Calculated properties

| Formula | Space group | Case | Theory | Remark | Result |
|---|---|---|---|---|---|
| bare Rh(111) | - | surface Rh atom (bonded to 9 Rh, and to Cl of the adsorbate; 0.1 Å above the adsorbate-free surface's top heavy atom; one of 4 alike) beside intact adsorbed MoCl5, coverage 1.01 per nm² | PBEsol ΔSCF on r2SCAN+rVV10 geometries | its lab check passed, but had no case like this; includes a rearrangement of the slab | Rh 3d5/2 BE (vs. EF, one-point calibration to experiment) 306.88 eV; ΔBE(Rh 3d5/2) vs. the substrate peak -0.34 eV |
| the aqueous cleavage of the Si-O bond of Si(OH)2-O in the ring Si(OH)2O(SiH2O)3 (a cluster model of SiO2) by HF with HCl | - | 3 further explicit waters, etchant at 1 mol/L, its parts already together, associative path | LC-ωPBE-D3(BJ)/SMD//B3LYP-D4 | this method missed its lab check | free energy of the pre-reaction complex with respect to the isolated reactants at 25 °C 21.8 kJ/mol; ΔG_TS1 vs. isolated reactants (Si–F bond making plus 3 H transfers, T = 25 °C) 58.4 kJ/mol; G(first intermediate, adduct) − G(separated reactants) at 25 °C 22.7 kJ/mol; ΔG(separated reactants → TS2) at 25 °C (H transfer) 55.5 kJ/mol; second-intermediate free energy referenced to the free reactants (adduct, 25 °C) 45.0 kJ/mol; Gibbs energy ΔG at 25 °C of the third intermediate (an adduct) referenced to infinitely separated reactants 44.4 kJ/mol |
| layered hexagonal phase of ZnO with gallium on 12.5% of the cation sites and a compensating cation-vacancy concentration of 6.25% of those sites, constrained to stay flat | - | stress-free, one quasi-random Zn39Ga6O48 cell | DFT-LDA | not checked against measurements | relative energy with respect to the wurtzite phase 74.1 meV per formula unit |
| wurtzite GaN | - | Mn_Ga–Ca_Ga pair, charge -1, spin 2, about Cs symmetry, nucleus: Ga with 4 N at 1.90 to 1.96 Å, 3.29 Å from the atom with the most spin, mean of 2 alike | PBEsol on HSE06 geometries | - | CQ(⁶⁹Ga) -10.7 MHz; local spin population from Voronoi analysis 0.010 electrons |
| Pca2₁ ZrO2 with 6.25% Ca on cation sites, compensated by vacancies on 3.12% of O sites | - | (001) film at +2% biaxial strain, one quasi-random Zr30Ca2O62 cell, single domain, axis 1 the long one and 3 along the polarization as counted from fluorite | r2SCAN+rVV10 | not checked against measurements; the polar phase is strongly distorted | C11 244 GPa; C22 348 GPa; C33 367 GPa; C23 111 GPa; C13 99 GPa; C12 95 GPa |
| α-Al2O3 | - | Ta_Al, charge 0, spin 1, about C3 symmetry, nucleus: O with 4 Al at 1.86 to 2.00 Å, 3.22 Å from the atom with the most spin, mean of 3 alike | HSE06 hybrid DFT | - | smallest-magnitude principal value of the ¹⁷O hyperfine tensor -0.61 MHz; principal component of A(¹⁷O) with the second-largest magnitude -0.77 MHz; largest-magnitude principal value of the ¹⁷O hyperfine tensor -2.32 MHz; core-polarization contribution to the ¹⁷O isotropic hyperfine coupling constant 0.23 MHz |
| clean Si(001)-(2×1) surface | - | band of the Si-H stretch of SiH bonded to three Si (one mode per cell) at the reacting site after the step SbH3(g) → SbH2* + H* (at the two atoms of one dimer (bare Si and bare Si)), 2.4 nm² cell | r2SCAN+rVV10 | not checked against measurements; the product may have lower forms | infrared intensity I⊥ (per cell, field perpendicular to the surface plane) 11 km/mol |
| pristine (111) facet of Pd | - | ordered monolayer of the phosphonic acid C12H27O3P (R-PO(OH)2 → RPO3H* + ½ H2, R = dodecyl) | rev-vdW-DF2 | not checked against measurements; r2SCAN+rVV10's magnetism here may be an artefact; a small difference, which magnifies errors; at one density or more, without spin, though the layer may be magnetic | reaction energy per additional molecule as coverage goes from 3.81 to 4.36 nm⁻² (negative if favourable) -1.1 eV; reaction energy per additional molecule as coverage goes from 4.36 to 5.09 nm⁻² (negative if favourable) -1.0 eV |
| clean (110) surface of AlAs | - | reaction As(CH3)3(g) → As(CH3)2* + CH3* (dissociative adsorption; As(CH3)2 goes to the As atom and CH3 to the Al atom) at two bonded surface atoms (bare Al and bare As), 1.36 nm² cell | r2SCAN+rVV10 | - | length of the new As-As bond in the product 2.46 Å; new C-Al bond length in the product 1.96 Å |
| reaction Al(C2H5)(acac)* → Al(acac)* + C2H5* on Al/Cu-terminated θ-CuAl2(101) | - | acac: acetylacetonate | harmonic transition-state theory on rev-vdW-DF2 | this method missed its lab check on barriers | log10 of the forward rate coefficient in s⁻¹ at 200 °C 3.5; log10 of the forward rate coefficient in s⁻¹ at 300 °C 5.1; log10 of the forward rate coefficient in s⁻¹ at 400 °C 6.3; log₁₀(k_−1/s⁻¹), reverse step, per site with θ = 1 for each reacting adsorbate, T = 300 °C 10.1 |
| OH-terminated SiO2(101) (α-cristobalite, single silanols, 4.9 OH nm⁻²) | - | etch step (*O)ZrF3 + H2O(g) → *OH + ZrF3(OH)(g) (H2O breaking the last Zr-O back bond; once the site has reacted with 2 HF; Zr in place of the reacting Si atom; the site also has a dative bond to *OH), 1.63 nm² cell | HSE06-D3(BJ)//r2SCAN+rVV10 | not checked against measurements | energy change on adsorption of the intact reactant (negative if bound) -0.87 eV; ΔE_rxn with reactants and products at infinite separation 1.43 eV; ΔE on going from isolated reactants to isolated products at the preferred site among those tested 1.33 eV; reaction energy ΔEr (free reactants to adsorbed products, desorption excluded) -0.23 eV; desorption energy E_des of the volatile product 1.66 eV |
| the aqueous conversion of [WO3(C2H3NO2)]²⁻ (distorted trigonal bipyramidal, singlet, ligand bound by 1 O on N and 1 carbonyl O) to [WO3(C2H3NO2)(H2O)]²⁻ (octahedral, singlet, ligand bound by 1 O on N and 1 carbonyl O) | - | balanced by liquid water; ligand, in any protonation state: acetohydroxamate | LC-ωPBE-D3(BJ)/SMD//B3LYP-D4 with no outer waters | not checked against measurements | standard Gibbs energy change at 25 °C 17.9 kJ/mol |
| pristine Cu2O(111) | - | surface Cu atom (bonded to O, and to Cl of the adsorbate; 0.7 Å below the adsorbate-free surface's top heavy atom; Cu-O 1.89 Å, Cu-adsorbate Cl 2.24 Å) beside reacted SiCl4 (split into Cl3Si (on Cu and O) and Cl (on Cu)), coverage 0.81 per nm² | HSE06 ΔSCF on r2SCAN+rVV10 geometries | its lab check passed, but had no case like this; another termination may be more stable; the surface is metastable, as it has a lower form; includes a rearrangement of the slab; its calibration, in a metal, may not carry over; other products may be lower; less sure for a transition metal in a compound | BE(Cu 2p3/2) relative to E_vac of the surface prior to adsorption (single-line experimental calibration) 937.95 eV |
| bilayer of GaSe-type Ga2SeTe (Se-Ga-Ga-Te from the bottom) in AbbA BccB stacking | - | sites lettered from the bottom, anions in capitals | rev-vdW-DF2 | not checked against measurements | valence band edge referenced to the upper vacuum level -5.030 eV; conduction band minimum relative to the top vacuum level -4.176 eV |
| H in-diffusion at Co/Si-terminated CoSi2(110) | - | 1.2 H atoms/nm², from its most stable site up to 2.15 Å deep to that 2.15 to 4.3 Å deep | r2SCAN+rVV10 on rescaled rev-vdW-DF2 geometries | not checked against measurements; not the effective barrier, as the route passes a lower minimum that would trap the atom | saddle-point energy relative to the initial site, ZPE not included 0.20 eV |
| bixbyite In2O3 | Ia-3 | Ag_In, charge -1, spin 1/2, on the In site with 6 O at a mean 2.19 Å, about C2 symmetry, nucleus: In with 6 O at 2.14 to 2.24 Å, 3.77 Å from the atom with the most spin, mean of 2 alike | r2SCAN on HSE06 geometries | the sign means little, as η is near 1 | CQ(¹¹⁵In) 81.4 MHz |